Simulation summary

HSE06 with spin–orbit coupling predicts that In0.8125Al0.125Ga0.0625Sb/In0.9375Al0.0625As0.3125Sb0.6875 on In0.75Ga0.25Sb(001) (remark: a layer has next to no gap) has an electron barrier from the first layer into the second of -0.390 eV, a hole barrier from the first layer into the second of 0.073 eV, a calculated first layer's gap of 0.301 eV and a calculated second layer's gap of -0.016 eV. r2SCAN+rVV10 with HSE06 band edges gives F-43m AlP(100) on Aem2 Bi2TeO5(100) a valence offset (film less substrate) of 1.91 eV and a conduction offset (film less substrate) of 1.09 eV. r2SCAN+rVV10 gives arsenene monolayer contacted by Ir(111) a unrelaxed work of separation of 2.078 J/m², a spacing of 2.229 Å, a work function of the contact of 5.622 eV and a change of vacuum level on adding the sheet of -0.921 eV. r2SCAN+rVV10 predicts that CoAl(110)/CaAgAs(10$\bar{1}$0) (remark: this method failed a lab check: work of separation) has a work of separation of 2.18 J/m². r2SCAN with HSE06 band edges gives the ZrO$_{2}$–largely disordered Ba interface, interfacial oxygen 2 nm⁻² (remark: a learned potential made the glass; doubtful) a hole barrier of 4.403 eV. r2SCAN+rVV10 with HSE06 band edges gives monolayer WSi2N4 on ZrSiS (remark: this method failed a lab check: a barrier's change between two contacts, against spectra) an electron barrier of 1.894 eV and a hole barrier of 0.80 eV. r2SCAN+rVV10 gives Li$_{2}$AgSb(110)/cubic GaN(110) a work of separation of 1.30 J/m², a shortest distance across of 1.91 Å and an interface dipole of -0.18 eV. r2SCAN+rVV10 with HSE06 band edges predicts that P63/mmc ScAl3C3(0001) on C2/c SnNb2O6(100) has a valence offset (film less substrate) of 1.85 eV and a conduction offset (film less substrate) of 0.10 eV.